Simulation summary

crystal & space group & theory & remark & result \\
\hline
Ca3Pt4As4 & Pmmm & r²SCAN & metallic, and in good metals electrons carry most of the heat & B/G ratio 3.73; speed of longitudinal sound waves 3.86 km/s; transverse wave speed c_T 1.71 km/s; average acoustic velocity 1.93 km/s; Debye temperature θ_D 212 K; κ_ph,min 0.55 W m⁻¹ K⁻¹ \\
hexagonal Ti6MnSn2 & P-62m, No. 189 & r²SCAN & - & Ti 3d orbital occupancy per atom 2.9; centroid of the occupied Ti 3d PDOS (E_F = 0) -1.44 eV; Mn 3d orbital occupancy per atom 5.9; centroid of the occupied Mn 3d PDOS (E_F = 0) -2.04 eV; Sn 5s orbital occupancy per atom 1.4; centroid of the occupied Sn 5s PDOS (E_F = 0) -8.06 eV \\
cubic Mg3ZnSe4 & P-43m, No. 215 & r²SCAN+rVV10 & - & electron effective mass m_n* (density of states) 0.20 m₀; effective density of states in the conduction band at room temperature 2.2e+18 cm^-3; energy separation to the next conduction band 0.81 eV; valence-band hole effective mass 1.1 m₀; hole density-of-states effective mass 3.8 m₀; 300 K effective density of valence-band states N_V 1.8e+20 cm^-3 \\
orthorhombic YMg3Pd2 & Immm, No. 71 & r²SCAN & - & width of the hyperbolic region 0.00 eV; mean ε2 over 800–2500 nm (interband only, no Drude term) 49 \\